{"compound": "Mg3La4", "space_group": "Cmmm, orthorhombic", "method": "mBEEF", "density of states within about 0.4 eV of the Fermi level [states/eV per atom]": 1.377}
{"compound": "CrRu2", "space_group": "Pnma, orthorhombic", "method": "rev-vdW-DF2", "calculated band gap [eV]": 0.0}
{"compound": "MoSeTe", "space_group": "P-3m1, trigonal", "system": "neutral V(Te) center (site 2 of 2), 36-atom supercell, referenced to the pure elements", "method": "PET-OMat-S (machine-learned potential)", "remark": "doubtful: it includes the strain energy of another functional's geometry", "formation energy [eV]": 2.3}
{"compound": "(10-11)-oriented V6WO12 surface", "space_group": "R-3, rhombohedral", "system": "film 11.2 angstroms in thickness", "method": "r2SCAN", "mean distance to the nearest neighbour [Å]": 1.907, "distance between the film's outermost nuclei [Å]": 10.38, "shortest distance between two atoms [Å]": 1.735}
{"compound": "Ir2RhAl8", "space_group": "Immm, orthorhombic", "method": "SOGGA", "calculated band gap [eV]": 0.0}
{"compound": "SrMgAl4", "space_group": "P-3m1", "system": "Ag substituting for Mg, 1 in 9", "method": "r2SCAN", "substitution energy [eV]": 0.6}
{"compound": "Y2NiAl8", "space_group": "P4/mmm, tetragonal", "system": "neutral Al(i) center, cell size N_atoms = 33", "method": "HSE06", "density of states within about 0.4 eV of the Fermi level [states/eV per atom]": 0.310}
{"compound": "(11-20)-oriented NbMoRuC surface", "space_group": "P-6m2, hexagonal", "system": "film 6.0 angstroms in thickness", "method": "HSE06", "calculated band gap [eV]": 0.0}
{"compound": "K2B2Se7", "space_group": "P-1, triclinic", "system": "neutral V(B) center, 44-atom supercell, referenced to the pure elements", "method": "PBEsol", "formation energy [eV]": 1.8}
{"compound": "SiS2 (silicon(IV) sulfide)", "space_group": "P21/c, monoclinic", "system": "I(S) center (site 2 of 2), site fraction 1/24", "method": "RS-DDH", "remark": "doubtful", "calculated widest gap near the Fermi level [eV]": 2.174}
{"compound": "indium monoantimonide-IV", "space_group": "Cmcm, orthorhombic", "system": "Te(In) center (site 2 of 2), site fraction 1/12", "method": "vdW-DF-cx", "density of states within about 0.4 eV of the Fermi level [states/eV per atom]": 0.421}
{"compound": "MgSiO3 post-perovskite", "space_group": "Cmcm", "system": "Pb substituting for Si, 25% Pb", "method": "HSE06", "calculated widest gap near the Fermi level [eV]": 3.035, "calculated gap between filled and empty levels [eV]": 2.731, "measured": "undoped MgSiO3 (enstatite, Pbca): band gap = 8.8 eV (300 K, normal-incidence specular reflectance)"}
{"compound": "MoFeRh14", "space_group": "P4/mmm, tetragonal", "system": "neutral V(Rh) center (site 1 of 5), cell size N_atoms = 32", "method": "optPBE-vdW", "density of states within about 0.4 eV of the Fermi level [states/eV per atom]": 1.251, "spin polarisation near the Fermi level [%]": 4.49, "net spin moment of the cell [μB]": 7.143, "largest spin moment on one atom [μB]": 2.942}
{"compound": "W3Mo2S7Se3", "space_group": "Cm", "system": "sheet, 2 layers", "method": "LDA", "remark": "doubtful", "ionization energy [eV]": 5.0}
{"compound": "hafnon (hafnium(IV) silicate)", "system": "C(O) center, site fraction 1/24", "method": "GW (G0W0 from r²SCAN)", "calculated gap between filled and empty levels [eV]": 3.352}
{"compound": "ordered LiHf0.75Ti0.25RhPb", "space_group": "P-43m, cubic", "method": "PBEsol", "onset of strong absorption (10 per μm) [eV]": 1.562, "reflectance at 589 nm [%]": 57.03, "refractive index at 589 nm": 5.449, "extinction coefficient at 589 nm": 3.023, "refractive index at 193 nm": 1.049, "extinction coefficient at 193 nm": 2.275}
{"compound": "MgAs2O6", "space_group": "P-31m, trigonal", "method": "PBEsol", "formation energy [eV/atom]": -1.7}
{"compound": "InSe3", "space_group": "P1, triclinic", "method": "rVV10", "remark": "doubtful", "hole mass (harmonic mean over directions) [m_e]": 0.938}
{"compound": "Mg3Zr4", "space_group": "P63/m", "system": "(0001) surface, 12.4 Å film", "method": "HSE03", "density of states within about 0.2 eV of the Fermi level [states/eV per atom]": 0.857}
{"compound": "BaMgAg", "space_group": "P4/nmm, tetragonal", "method": "r²SCAN+SOC", "density of states within about 0.2 eV of the Fermi level [states/eV per atom]": 0.866}
{"compound": "Hf4Cr3C2N5", "space_group": "R3m, rhombohedral", "system": "Zr(Hf) center (site 3 of 4), 25% Zr doping", "method": "PBEsol", "density of states within about 0.4 eV of the Fermi level [states/eV per atom]": 0.398, "spin polarisation near the Fermi level [%]": 20.94, "net spin moment of the cell [μB]": 5.52, "largest spin moment on one atom [μB]": 1.899}
{"compound": "(001)-oriented VPtB surface", "space_group": "Cmcm, orthorhombic", "system": "film 4.4 angstroms in thickness", "method": "r2SCAN", "density of states within about 0.2 eV of the Fermi level [states/eV per atom]": 0.764}
{"compound": "fcc elemental iron", "space_group": "Fm-3m, cubic", "system": "Ge(Fe) center, site fraction 1/27", "method": "r²SCAN+rVV10", "density of states within about 0.4 eV of the Fermi level [states/eV per atom]": 0.811, "spin polarisation near the Fermi level [%]": -67.62, "largest spin moment on one atom [μB]": 2.893}
{"compound": "Cr2AlC (chromium aluminium carbide)", "space_group": "R-3m, rhombohedral", "system": "Si(Al) center, site fraction 1/7", "method": "PBEsol", "density of states within about 0.4 eV of the Fermi level [states/eV per atom]": 0.891, "net spin moment of the cell [μB]": 7.885, "largest spin moment on one atom [μB]": 0.593}
{"compound": "Sb2S3", "system": "neutral S vacancy (site 2 of 3) in a sheet, 30-atom cell", "method": "sX-LDA", "calculated widest gap near the Fermi level [eV]": 0.980, "calculated gap between filled and empty levels [eV]": 0.980}
{"compound": "(110)-oriented Ru2PtCuAl2 surface", "space_group": "P4/mmm, tetragonal", "system": "film 8.5 angstroms in thickness", "method": "PBEsol", "density of states within about 0.2 eV of the Fermi level [states/eV per atom]": 0.921}
{"compound": "ZnAs2F12", "space_group": "P-1, triclinic", "system": "Br(F) center (site 6 of 6), site fraction 1/36", "method": "r²SCAN+D3(BJ)", "remark": "doubtful: it includes the strain energy of another functional's geometry", "substitution energy [eV]": 2.7}
{"compound": "Nb3MoN4", "space_group": "P-6m2", "method": "r2SCAN", "formation energy [eV/atom]": -1.1}
{"compound": "(010)-oriented Ni2AuAgSn4 surface", "space_group": "C2/m, monoclinic", "system": "film 10.2 angstroms in thickness", "method": "r²SCAN+rVV10", "density of states within about 0.2 eV of the Fermi level [states/eV per atom]": 0.561}
{"compound": "FrNbF6", "space_group": "R-3", "system": "(11-20) surface, 4.1 Å film", "method": "r2SCAN", "remark": "doubtful: this method may have relaxed the cell to another structure than the given one", "electron affinity [eV]": 3.7}
{"compound": "(010)-oriented ordered Rb0.4Na0.6Br surface", "space_group": "C2/m, monoclinic", "system": "film 6.7 angstroms in thickness", "method": "r2SCAN", "electron affinity [eV]": 1.6}
{"compound": "ordered AgZn2Al0.5Ga0.5Se4", "space_group": "Amm2, orthorhombic", "method": "PET-MAD-S 1.6 (machine-learned potential)", "shear modulus (Hill average) [GPa]": 22.73, "Young's modulus (Hill average) [GPa]": 60.27, "highest zone-centre vibration of the computed cell [cm⁻¹]": 357.1, "energy of mixing from AgZn2AlSe4 and AgZn2GaSe4 in the I-42m structure [meV/atom]": -0.057, "Poisson's ratio (Hill average)": 0.326, "longitudinal speed of sound in a polycrystal [km/s]": 4.081}